We ran HSE on C10H20ClNO3 (space group Cc) and found that its calculated direct band gap is 6.74 eV and its calculated SOC-corrected band gap is 6.71 eV. When Ba4CaInAl5 (space group P-6m2) is calculated with r²SCAN, the magnitude of CQ(In) is 90.9 MHz and the highest zero-field quadrupole resonance frequency of the In nuclei is 15.2 MHz. When Er4Rh7Ge6 (space group Im-3m) is calculated with r²SCAN, the Er 5d PDOS per atom integrated over occupied states is 2.1, the mean energy of the filled erbium 5d states measured from the Fermi level is -3.16 eV, the Rh 4d PDOS per atom integrated over occupied states is 8.3, the mean energy of the filled rhodium 4d states measured from the Fermi level is -2.72 eV, the Ge 4s PDOS per atom integrated over occupied states is 1.3 and the mean energy of the filled germanium 4s states measured from the Fermi level is -9.15 eV. When Ru4ZnSi3 (space group P4/mmm) is calculated with r²SCAN, the rigidity modulus is 121 GPa, the Young's modulus is 314 GPa, the ν is 0.30, the density ρ is 9.20 g/cm³, the bulk modulus of elasticity is 264 GPa and the A^U is 0.13.